First-principles data

formula, system, functional, remark, result
the reaction TaI* + H* → Ta* + HI* on N-terminated ε-TaN(10-11), -, rev-vdW-DF2, this method puts whole depositions too far uphill, reaction energy for separately adsorbed reactants and products 2.77 eV
appearance of H⁺ from gaseous AlHBr under electron impact (co-products: AlBr + 2 e⁻), -, ωB97M-V//ωB97X-D3(BJ), not checked against measurements, 0 K thermochemical limit for the reaction 14.81 eV
gas-phase reaction Zn(C2H5)I → ZnI + C2H5, -, rev-vdW-DF2//PBE0-D3(BJ), not checked against measurements, enthalpy change for the reaction at 298 K 259.0 kJ/mol
gaseous PbMe4, name: tetramethyllead, ωB97M-V//ωB97X-D3(BJ), not checked against measurements, IE_v 9.08 eV; adiabatic ionization energy (AIE) 8.15 eV
amorphous Si3N4 with 4.3 NH2 and 4.3 NH per 100 Å² of surface, "reaction [C4H7O2]* + Ru(EtCp)2 → EtCp* + [C4H7O2]Ru(EtCp) (Ru(EtCp)2 = bis(ethylcyclopentadienyl)ruthenium) at a full inhibitor layer of butanoic acid (bound by nPrCOOH + NH2* → C4H7O2* + NH3; 4.3 per nm²), less one molecule per cell,, surface cell area 1.16 nm², p = 10 Pa", transition-state theory on optB88-vdW//r2SCAN+rVV10, "not checked against measurements; from a constrained structure, not a true saddle; its edge-sharing tetrahedra may be unusually reactive; one patch of a glass that a learned potential made; the final products' energy is unknown; the slab has a lower form; with estimated vibrations", "log10 of the net rate per site in s⁻¹ at 150 °C, ignoring competing reactions -51.5; log10 of the net rate per site in s⁻¹ at 250 °C, ignoring competing reactions -41.9; log10 of the net rate per site in s⁻¹ at 350 °C, ignoring competing reactions -35.4"
AlH2(Me-amd) adsorbed on the Al/Sc-terminated (111) surface of Al3Sc, "Me-amd: N,N'-dimethylacetamidinate", r2SCAN+rVV10//rev-vdW-DF2, "the same calculation in rev-vdW-DF2 missed its lab check on binding energies; some starts fell apart, so it may be short-lived", Gibbs free energy change on adsorption (harmonic) at 200 °C and 10 Pa 0.06 eV; Gibbs free energy change on adsorption (harmonic) at 300 °C and 10 Pa 0.40 eV; Gibbs free energy change on adsorption (harmonic) at 400 °C and 10 Pa 0.74 eV
MoCl4 adspecies on the Si termination of Mo5Si3(110), -, detailed balance with unit sticking on RPBE//rev-vdW-DF2, "the same calculation in rev-vdW-DF2 missed its lab check on binding energies; a bond is so stretched that an adsorbate may be little more than its pieces; some starts fell apart, so it may be short-lived", log10 of the thermal desorption rate constant k_des in s⁻¹ at 200 °C 0.8; log10 of the thermal desorption rate constant k_des in s⁻¹ at 300 °C 3.9; log10 of the thermal desorption rate constant k_des in s⁻¹ at 400 °C 6.0
pristine (0001) facet of α-phase Al2O3, "surface O atom (bonded to 2 Al, and to Ta of the adsorbate; 0.3 Å above the adsorbate-free surface's top heavy atom) beside reacted Ta(NMe2)5 (split into C8H24N4Ta (on Al and O) and C2H6N (on Al)), θ = 0.73 nm⁻²", PBEsol ΔSCF on r2SCAN+rVV10 geometries, "its lab check passed, but had no case like this; other products may be lower", "EB(O 1s) (adsorbate-free surface E_vac = 0, calibrated to one experimental line) 535.91 eV; oxygen 1s core-electron binding energy shift (ΔCEBE) from the same level in the substrate 0.45 eV"